DFT results

Compound; Symmetry; Case; Functional; Remark; Result
rhombohedral K2InHf2O2N3; R-3m, rhombohedral; temperature: 300; Boltzmann equation in the hybrid HSE06; -; "mean phonon thermal conductivity at 300 K from Boltzmann transport with the HSE06 hybrid functional 10.90 W/mK; κL along the lowest-κL direction (HSE06, 300 K) 2.65 W/mK; lattice thermal conductivity anisotropy κ_max/κ_min at 300 K (HSE06) 5.7; mean relative phonon linewidth at 300 K (HSE06) 1.6 %; ratio of coherences' conductivity κC to total lattice thermal conductivity at 300 K (Boltzmann equation, HSE06) 2.59 %"
monoclinic ScV3O9; C2/c, monoclinic; -; r²SCAN+rVV10; -; mean atomic volume 16.0 A^3/atom
Th3Sb4; I-43d; temperature: 600, bands: hse06, carriers: holes, doping: 19; strained cells' levels (r²SCAN, without spin-orbit coupling); -; hole deformation potential 2.4 eV
orthorhombic Ni2O3; Fddd, orthorhombic; -; r²SCAN+U; -; "largest local moment 1.61 μ_B; magnetisation μ0M 0.00 T; energy of the lowest non-ferromagnetic order relative to the ferromagnetic state -20 meV per magnetic atom"
monoclinic Y7ScO12; C2/c, monoclinic; -; r²SCAN with the gap of HSE06, with independent particles; -; "extinction coefficient k of the film at 193 nm 0.23; film RI at 193 nm 2.59"
monoclinic ordered Cs2SnBr1.5Cl4.5; Cm, monoclinic; -; r²SCAN; -; "volumetric mass density 3.71 g/cm3; decomposition energy (negative if stable) 31 meV per atom; cohesive energy Ec 3.07 eV/atom"
monoclinic V2O4F; C2/m, monoclinic; -; r²SCAN+U+rVV10; -; bulk modulus B0 42 GPa
TlFeO2; R3m; double counting: following, bands: pbesol, kelvin: 600, wavelength: 633; PBEsol+DMFT at 600 K with no U on the anions; as a metal, which may be false; "paramagnetic-phase gap from DMFT optics 0.0 eV; DMFT reflectance at 633 nm 32 %; α(633 nm) from DMFT 32.6 per μm; optical spectral weight ratio SW_DMFT/SW_band (0.5 eV cutoff) 29 %; DMFT-calculated solar-weighted absorptance of the optically smooth metal 64 %; daylight transmittance of a 10 nm film of the metal from dynamical mean-field theory 56 %"
monoclinic ZrTe2Br5; C2/m, monoclinic; -; HSE; -; assured DOS mass md* for holes from HSE06 3.11 m_0
RbK3Hg4Sb4Te10Se2; P1; -; r²SCAN; -; maximum directional lattice thermal conductivity at 300 K from the Boltzmann transport equation with r2SCAN 0.33 W/mK
trigonal Ra3Sc2IrO9; P-3m1, trigonal; -; r²SCAN; -; "shear modulus 61 GPa; modulus of elasticity 156 GPa"
orthorhombic CuNi8F24; Pmmm, orthorhombic; -; r²SCAN; -; "resistivity × mean free path (ρλ) 36.9 10⁻¹⁶ Ω m²; ρ0λ along the optimal transport axis 34.1 10⁻¹⁶ Ω m²; highest ρλ among the transport axes 43.2 10⁻¹⁶ Ω m²; spin polarization of the current (negative for minority spin) 100 %"
tetragonal ScTiRuRh; P4mm, tetragonal; -; r²SCAN; -; net spin moment 0.00 μB/atom
LiSrPO4; P63; -; r²SCAN; -; mean atomic volume 12.8 A^3/atom
monoclinic Ba3P; C2/m, monoclinic; -; LDA; -; mean atomic volume 47.7 A^3/atom
monoclinic In3AsSe3; Cm, monoclinic; -; r²SCAN+rVV10; -; bulk modulus B0 33 GPa
rhombohedral Gd2Ir3Zn; R-3m, rhombohedral; (01-12) surface; r²SCAN; -; electron work function 3.65 eV
tetragonal SrW4C4; I4/m, tetragonal; (100) surface; r²SCAN; -; E_surf 2.00 J/m^2
Cu2HgTiTe4; P-42m; temperature: 900, bands: hse06, carriers: electrons, doping: 19; AMSET without the carriers' screening of phonons (r²SCAN's bands fitted to HSE06's, with spin-orbit coupling); -; "AMSET electron drift mobility at T = 900 K 29 cm²/Vs; AMSET-calculated n-type mobility at 900 K along the axis with the second-highest mobility 38 cm²/Vs; relative contribution of polar optical phonons to electron scattering in the pure crystal at 900 K 92 %; 1/τ_POP (electrons, pure crystal, 900 K) 90.3 per ps; electron mobility at n = 10¹⁹ cm⁻³ and 900 K (AMSET) 23 cm²/Vs; σ (AMSET, ne = 10¹⁹ cm⁻³, T = 900 K) 38 S/cm"
cubic Nb6InSn; Pm-3, cubic; -; GGA-PBEsol; -; mean atomic volume 18.2 A^3/atom
cubic MoH2; Fm-3m, cubic; -; r²SCAN; -; room-temperature resistivity 22.1 uOhm cm
GdAlO3 perovskite; Pnma; (100) surface; r²SCAN; -; E_surf 1.66 J/m^2
monoclinic Ni5Al6O14; C2/m, monoclinic; -; r²SCAN; -; "mean free path above which phonons carry half of the heat at 300 K (Boltzmann transport, r²SCAN) 60.4 nm; Γ_4ph/Γ_total of heat-carrying phonons at 300 K (r2SCAN, BTE) 3.7 %"
CuAs2; Pca21; temperature: 600, bands: hse06, carriers: electrons, doping: 19; perturbation theory (r²SCAN); -; ε∞ (AMSET input) 18.7